Calculated properties

Compound; Symmetry; Theory; Result
BaSrPb; Pnma, No. 62; r2SCAN+rVV10; "density 5.76 g/cm³; cohesive energy 3.18 eV/atom"
LiScTiO4; I-4m2; DFT (r2SCAN); "density 3.64 g/cm³; cohesive energy 6.34 eV/atom"
LaNiGa2; Cmmm; DFT (r2SCAN); "density 7.09 g/cm³; energy above competing phases -7 meV/atom; cohesive energy 4.24 eV/atom; states at Fermi level 0.64 per eV per atom"
NaLi2Bi; P6_3/mmc, No. 194; DFT (PBE); "density 4.07 g/cm³; energy above competing phases 80 meV/atom; cohesive energy 2.13 eV/atom"